Calculated properties

| crystal | space group | system | method | remark | result |
|---|---|---|---|---|---|
| Y5NiSe4 | I4/m | - | r²SCAN | - | elastic constant C33 176.5 GPa; elastic constant C44 34.66 GPa; Poisson's ratio (Hill average) 0.271; longitudinal speed of sound in a polycrystal 4.675 km/s; transverse speed of sound in a polycrystal 2.620 km/s; elastic Debye temperature 301.5 K |
| MgSnBr6 | R-3 | - | HSE06 | - | elastic constant C33 53.11 GPa; elastic constant C44 18.01 GPa; longitudinal speed of sound in a polycrystal 3.064 km/s; transverse speed of sound in a polycrystal 1.827 km/s; elastic Debye temperature 195.6 K |
| Hf5W2 | R-3m | - | PBEsol | doubtful: the cells may differ in a second way, such as a distortion that only some of them made, so their differences needn't come from the stated change | elastic constant C33 205.3 GPa; elastic constant C44 32.84 GPa |
| Ru2MoCrN4 | P-6m2 | - | PBEsol | - | elastic constant C33 677.1 GPa; elastic constant C44 37.16 GPa; Poisson's ratio (Hill average) 0.375 |
| V5Mo4 | P-3m1 | - | PBEsol | - | elastic constant C33 315.4 GPa; elastic constant C44 89.51 GPa; Poisson's ratio (Hill average) 0.375; longitudinal speed of sound in a polycrystal 6.143 km/s; transverse speed of sound in a polycrystal 2.746 km/s; elastic Debye temperature 383.8 K |
| Zr2MoSi2 | P4/mbm | - | PBEsol | - | elastic constant C33 261.8 GPa; elastic constant C44 139.7 GPa; Poisson's ratio (Hill average) 0.232; longitudinal speed of sound in a polycrystal 7.038 km/s; transverse speed of sound in a polycrystal 4.159 km/s; elastic Debye temperature 536.0 K |
| La3In2Ga | P-3m1 | - | PBEsol | - | elastic constant C33 111.7 GPa; elastic constant C44 20.54 GPa; Poisson's ratio (Hill average) 0.317; longitudinal speed of sound in a polycrystal 3.505 km/s; transverse speed of sound in a polycrystal 1.813 km/s; elastic Debye temperature 198.4 K |
| BaSbTe2F | P4/mmm | - | r²SCAN | - | elastic constant C33 108.7 GPa; elastic constant C44 14.01 GPa; Poisson's ratio (Hill average) 0.281; longitudinal speed of sound in a polycrystal 3.780 km/s; transverse speed of sound in a polycrystal 2.088 km/s; elastic Debye temperature 219.1 K |
| La4In2O | I4/mmm | - | r²SCAN | - | elastic constant C33 74.27 GPa; elastic constant C44 18.63 GPa; Poisson's ratio (Hill average) 0.299; longitudinal speed of sound in a polycrystal 3.803 km/s; transverse speed of sound in a polycrystal 2.037 km/s; elastic Debye temperature 217.3 K |
| CoGe4 | P3121 | on the lattice of RuGe4 | PBEsol | - | elastic constant C33 159.3 GPa; elastic constant C44 48.05 GPa; Poisson's ratio (Hill average) 0.220; longitudinal speed of sound in a polycrystal 4.500 km/s; transverse speed of sound in a polycrystal 2.698 km/s; elastic Debye temperature 344.9 K |
| In2CN2O2 | P6_3/mmc | - | BEEF-vdW | - | elastic constant C33 176.5 GPa; elastic constant C44 14.87 GPa; Poisson's ratio (Hill average) 0.431; longitudinal speed of sound in a polycrystal 5.141 km/s; transverse speed of sound in a polycrystal 1.787 km/s; elastic Debye temperature 256.6 K |
| Y2Co3RuGe4 | P-4m2 | - | r²SCAN | - | elastic constant C33 218.2 GPa; elastic constant C44 74.64 GPa; largest spin moment on one atom 0.712 μB; Poisson's ratio (Hill average) 0.274; longitudinal speed of sound in a polycrystal 5.501 km/s; transverse speed of sound in a polycrystal 3.070 km/s |
| Pt3CuAl2 | P3m1 | - | PBEsol | - | elastic constant C33 348.7 GPa; elastic constant C44 60.27 GPa; Poisson's ratio (Hill average) 0.358; longitudinal speed of sound in a polycrystal 4.449 km/s; transverse speed of sound in a polycrystal 2.089 km/s; elastic Debye temperature 288.5 K |
| HfMn2P2 | I4/mmm | - | HSE06 | - | elastic constant C33 390.1 GPa; elastic constant C44 131.8 GPa; Poisson's ratio (Hill average) 0.274; longitudinal speed of sound in a polycrystal 6.604 km/s; transverse speed of sound in a polycrystal 3.687 km/s; elastic Debye temperature 523.7 K |
| Mg5RhCu | P4/mmm | on the lattice of Mg5RhAg | r²SCAN | - | elastic constant C33 65.94 GPa; elastic constant C44 32.84 GPa; Poisson's ratio (Hill average) 0.289; longitudinal speed of sound in a polycrystal 4.940 km/s; transverse speed of sound in a polycrystal 2.693 km/s; elastic Debye temperature 331.4 K |
| Ta2Pd2AlIn | P-4m2 | - | HSE06 | - | elastic constant C33 238.1 GPa; elastic constant C44 85.29 GPa; Poisson's ratio (Hill average) 0.305; longitudinal speed of sound in a polycrystal 4.970 km/s; transverse speed of sound in a polycrystal 2.632 km/s; elastic Debye temperature 329.2 K |
| Nb3WAl2C2 | P3m1 | - | PBEsol | - | elastic constant C33 313.3 GPa; elastic constant C44 154.7 GPa; Poisson's ratio (Hill average) 0.233; longitudinal speed of sound in a polycrystal 6.693 km/s; transverse speed of sound in a polycrystal 3.951 km/s; elastic Debye temperature 540.8 K |
| RbScSSe | R3m | on the lattice of KScSSe | HSE06 | - | elastic constant C33 109.1 GPa; elastic constant C44 39.51 GPa; Poisson's ratio (Hill average) 0.262; longitudinal speed of sound in a polycrystal 5.083 km/s; transverse speed of sound in a polycrystal 2.886 km/s; elastic Debye temperature 328.6 K |
| ScRhGeAl4 | P4/mmm | - | PBEsol | - | elastic constant C33 200.7 GPa; elastic constant C44 49.30 GPa; Poisson's ratio (Hill average) 0.283; longitudinal speed of sound in a polycrystal 6.172 km/s; transverse speed of sound in a polycrystal 3.398 km/s; elastic Debye temperature 441.8 K |
| Mo6SnGa | P4/mmm | - | r²SCAN | - | elastic constant C33 264.2 GPa; elastic constant C44 122.7 GPa; Poisson's ratio (Hill average) 0.390; longitudinal speed of sound in a polycrystal 5.495 km/s; transverse speed of sound in a polycrystal 2.337 km/s; elastic Debye temperature 312.4 K |
| Al3NiRh | P3m1 | - | r²SCAN | - | elastic constant C33 304.2 GPa; elastic constant C44 82.66 GPa; Poisson's ratio (Hill average) 0.274; longitudinal speed of sound in a polycrystal 6.808 km/s; transverse speed of sound in a polycrystal 3.799 km/s; elastic Debye temperature 516.7 K |
| W2N | P-31m | on the lattice of Cr2N | r²SCAN | - | elastic constant C33 1181 GPa; elastic constant C44 423.9 GPa; Poisson's ratio (Hill average) 0.369; longitudinal speed of sound in a polycrystal 7.786 km/s; transverse speed of sound in a polycrystal 3.551 km/s; elastic Debye temperature 563.3 K |
| RbBeSb | P6_3/mmc | - | HSE06 | - | elastic constant C33 50.95 GPa; elastic constant C44 14.16 GPa; Poisson's ratio (Hill average) 0.205; longitudinal speed of sound in a polycrystal 3.981 km/s; transverse speed of sound in a polycrystal 2.425 km/s; elastic Debye temperature 257.3 K |
| Sc8HfP6 | R-3 | at 1.5 GPa | PBEsol | - | elastic constant C33 81.94 GPa; elastic constant C44 69.19 GPa; Poisson's ratio (Hill average) 0.258; longitudinal speed of sound in a polycrystal 5.824 km/s; transverse speed of sound in a polycrystal 3.328 km/s; elastic Debye temperature 410.1 K |
| Pt5AlGe | P4/mmm | on the lattice of Pt5InGe | HSE06 | - | elastic constant C33 241.9 GPa; elastic constant C44 77.82 GPa; Poisson's ratio (Hill average) 0.321; longitudinal speed of sound in a polycrystal 4.085 km/s; transverse speed of sound in a polycrystal 2.098 km/s; elastic Debye temperature 276.2 K |
| ZrAgIn | P-62m | - | PBEsol | - | elastic constant C33 132.0 GPa; elastic constant C44 64.57 GPa; Poisson's ratio (Hill average) 0.316; longitudinal speed of sound in a polycrystal 4.475 km/s; transverse speed of sound in a polycrystal 2.323 km/s; elastic Debye temperature 286.0 K |
| CdH12TeO9 | R3 | on the lattice of MgH12TeO9 | PBEsol | - | elastic constant C33 79.83 GPa; elastic constant C44 8.24 GPa; Poisson's ratio (Hill average) 0.387; longitudinal speed of sound in a polycrystal 4.719 km/s; transverse speed of sound in a polycrystal 2.028 km/s; elastic Debye temperature 333.7 K |
| Zr2Ge | P4/nmm | - | r²SCAN | - | elastic constant C33 270.2 GPa; elastic constant C44 71.43 GPa; Poisson's ratio (Hill average) 0.283; longitudinal speed of sound in a polycrystal 5.360 km/s; transverse speed of sound in a polycrystal 2.949 km/s; elastic Debye temperature 359.6 K |
| CaCoGe | P4/nmm | at 6 GPa | PBEsol | - | elastic constant C33 130.9 GPa; elastic constant C44 41.92 GPa; Poisson's ratio (Hill average) 0.281; longitudinal speed of sound in a polycrystal 5.504 km/s; transverse speed of sound in a polycrystal 3.040 km/s; elastic Debye temperature 392.7 K |
| TiPt6Sn | P4/mmm | - | r²SCAN | - | elastic constant C33 311.9 GPa; elastic constant C44 85.78 GPa; Poisson's ratio (Hill average) 0.346; longitudinal speed of sound in a polycrystal 4.396 km/s; transverse speed of sound in a polycrystal 2.132 km/s; elastic Debye temperature 284.9 K |
| Li4MnPd5 | P4/mmm | - | r²SCAN | not the ground state | elastic constant C33 126.3 GPa; elastic constant C44 50.05 GPa; Poisson's ratio (Hill average) 0.315; longitudinal speed of sound in a polycrystal 4.299 km/s; transverse speed of sound in a polycrystal 2.232 km/s; elastic Debye temperature 313.1 K |
| Rh4Zn3P | I4/mmm | - | PBEsol | - | elastic constant C33 289.3 GPa; elastic constant C44 58.06 GPa; Poisson's ratio (Hill average) 0.351; longitudinal speed of sound in a polycrystal 5.462 km/s; transverse speed of sound in a polycrystal 2.619 km/s; elastic Debye temperature 374.3 K |